DFT results

With r2SCAN+rVV10 on rescaled r2SCAN geometries, we obtain for F trapped at a vacancy of C in Ta2C [P-3m1] (F next to 6 Ta) (remark: not checked against measurements) an interstitial F–vacancy binding energy without zero-point correction (positive = attractive) of 1.05 eV and an energy released when the vacancy captures an interstitial F atom (positive if exothermic, with r²SCAN zero-point correction) of 1.11 eV.
With PBEsol on rescaled r2SCAN geometries, we obtain for F trapped at a vacancy of B in hafnium diboride (HfB2) [P6/mmm, #191] (F next to 3 Hf and 4 B) (remark: not checked against measurements) an interstitial F–vacancy binding energy without zero-point correction (positive = attractive) of 3.25 eV and an energy released when the vacancy captures an interstitial F atom (positive if exothermic, with r²SCAN zero-point correction) of 3.25 eV.
Calculations on F trapped at a vacancy in Au [Fm-3m] (F next to 12 Au) with PBEsol on rescaled r2SCAN geometries (remark: not checked against measurements; it has a very soft mode at the vacancy, so its vibrations are rough) yield an energy released when the vacancy captures an interstitial F atom (positive if exothermic, with r²SCAN zero-point correction) of 1.78 eV.